Computed values

compound & case & functional & remark & d$_{min}$(Al–O) [Å] & maximum bond distance r$_{max}$(Al–O) [Å] & Al–N(ads) bond length [Å] \\
\hline
amorphous Al$_{2}$O$_{3}$ with 7.2 OH groups/nm² & surface Al atom (bonded to 5 O, and to N of the adsorbate; 2.0 Å below the adsorbate-free surface's top heavy atom) beside intact adsorbed N2H4, adsorbed at an areal density of 0.90/nm² & r2SCAN+rVV10 & one small patch, and a learned potential made the glass; the surface is metastable, as it has a lower form & 1.82 & 2.06 & 2.07 \\